First-principles data

At the r²SCAN level, strontium niobium oxide (Sr₄Nb₂O₉) (P6₃/m) shows a mean Bader charge (Sr) of 1.63 e, a mean Bader charge (Nb) of 2.78 e and a mean Bader charge (O) of -1.34 e.
According to r²SCAN+rVV10, titanium sulfide (Ti₅S₈) (Cm) has a mean Bader charge (Ti) of 1.73 e and a mean Bader charge (S) of -1.08 e.